With GW (G0W0@PBEsol), we obtain for neutral antisite selenium on the sulfur sublattice (Se_S) (site 2 of 2) in Cd6S2SeTe3 (space group Cm) (36-atom cell) a computed max. energy gap near EF of 0.873 eV and a computed occupied-unoccupied gap of 0.873 eV.